Simulation summary

crystal & system & functional & remark & result \\
\hline
clean (100)-oriented tungsten surface & one impact of a neutral 25 eV He atom, perpendicular impact, aimed 0.81 Å laterally from a surface W atom at the very top and 1.67 Å from a deeper W atom 1.5 Å beneath the top, 0 K slab & RPBE on r²SCAN geometries & not checked against measurements; one trajectory, not a mean; too near zero to tell its sign & lasting energy change (of the relaxed slab and whatever left it, at rest, over the untouched slab and the free projectile) -0.10 eV \\
a-SiO$_2$ (free OH areal density 1.4 nm⁻²) & one impact of a neutral 25 eV Xe atom, perpendicular impact, aimed 0.34 Å laterally from an O atom lying 0.6 Å beneath the top and 1.46 Å from a Si atom 1.2 Å beneath the top, 0 K slab & RPBE on r²SCAN geometries & not checked against measurements; a longer run might end differently; one trajectory, not a mean; a learned potential made the glass & lasting energy change (of the relaxed slab holding the Xe and whatever left it, at rest, over the untouched slab and the free projectile) 0.33 eV \\
surface-fluorinated monoclinic HfO$_2$(-111) (F areal density 18.3 nm⁻²) & one impact of a neutral 25 eV Ne atom, incident at 0° to the surface normal, trajectory 1.14 Å from F (height 1.0 Å above the top) and 1.30 Å from Hf (depth 0.5 Å below the top), 0 K slab & PBEsol on r²SCAN geometries & not checked against measurements; one trajectory, not a mean & lasting energy change (of the relaxed slab holding the Ne and whatever left it, at rest, over the untouched slab and the free projectile) 2.72 eV \\
single WS$_2$ sheet & one impact of a neutral 25 eV Ar atom, normal incidence, aimed 0.1 Å from the highest atom (S), path passing 0.10 Å from S at the top and 1.73 Å from W 1.6 Å below the top, slab at 0 K & RPBE on r²SCAN geometries & not checked against measurements; one trajectory, not a mean & lasting energy change (of the relaxed slab and whatever left it, at rest, over the untouched slab and the free projectile) 5.53 eV \\